(101) surface of α-cristobalite SiO2 with 4.9 Q³ silanols per nm², reaction O-H* + Ti(C5Me5)(OMe)3 → O-Ti(C5Me5)(OMe)2* + MeOH (first ligand exchange), cell area 1.63 nm² by transition-state theory on r2SCAN+rVV10 (remark: this method missed its lab check on barriers) => log10 of the rate constant of crossing the barrier in s⁻¹ (from the adsorbed state, 100 °C) 9.9, log10 of the rate constant of crossing the barrier in s⁻¹ (from the adsorbed state, 200 °C) 10.5, log10 of the rate constant of crossing the barrier in s⁻¹ (from the adsorbed state, 300 °C) 10.9, log10 of the rate constant of crossing the barrier in s⁻¹ (from the adsorbed state, 400 °C) 11.2